BaPbTi$_2$O$_6$ in Amm2, wavelength: 1064 | at 1064 nm, r2SCAN carried to HSE06's gap by Miller's rule | phase-matched effective d at 1064 nm in the best direction 10.50 pm/V | phase-matched d²/n³ at 1064 nm 8.61 pm²/V² | powder's d at 1064 nm 11.28 pm/V | largest d for like polarisations at 1064 nm 18.28 pm/V
K$_2$CdSiS$_4$ in I$\bar{4}$, wavelength: 1064 | at 1064 nm, r2SCAN carried to HSE06's gap by Miller's rule | phase-matched effective d at 1064 nm in the best direction 7.72 pm/V | phase-matched d²/n³ at 1064 nm 7.544 pm²/V² | powder's d at 1064 nm 7.24 pm/V | largest d for like polarisations at 1064 nm 9.89 pm/V
KLi$_2$PS$_4$ in I$\bar{4}$2m, wavelength: 1064 | at 1064 nm, r2SCAN carried to HSE06's gap by Miller's rule | phase-matched effective d at 1064 nm in the best direction 0.00 pm/V | phase-matched d²/n³ at 1064 nm 0.00 pm²/V² | powder's d at 1064 nm 5.50 pm/V | largest d for like polarisations at 1064 nm 7.52 pm/V